First-principles data

hybrid DFT (HSE06) gives MgZn3S3Te (P3m1, No. 156) (+3% uniaxial strain along [11-20]) a calculated smallest direct gap of 1.240 eV.
PET-OMAD-S (machine-learned potential) gives W3Nb (Pm-3m, No. 221) an atomic volume of 16.5 Å³/atom.
DFT (PBEsol) gives TlCaBr3 (Pm-3m, No. 221) a CBM effective mass of 0.44 m₀.
LAK gives MnPdTe2 (P-3m1, No. 164) a net magnetization of 0.91 μ_B/atom.